According to r2SCAN+rVV10, Mg4MnTe5 [I-4] has a vibrational Helmholtz energy A_vib at 50 K of 27 meV atom⁻¹, a vibrational Helmholtz energy A_vib at 100 K of 21 meV atom⁻¹, a vibrational Helmholtz energy A_vib at 200 K of -3 meV atom⁻¹, a vibrational Helmholtz energy A_vib at 298 K of -38 meV atom⁻¹, a vibrational Helmholtz energy A_vib at 600 K of -189 meV atom⁻¹ and a vibrational Helmholtz energy A_vib at 1000 K of -448 meV atom⁻¹. At the HSE06 level, Tm2NiAs2 [No. 194] shows a Seebeck tensor component S_aa at room temperature without doping of -11 uV/K, a Seebeck tensor component S_aa at 600 K without doping of -19 uV/K, a Seebeck tensor component S_aa at 900 K without doping of -22 uV/K, an undoped thermopower at room temperature with ∇T along c of -14 uV/K, an undoped thermopower at 600 K with ∇T along c of -31 uV/K and an undoped thermopower at 900 K with ∇T along c of -50 uV/K.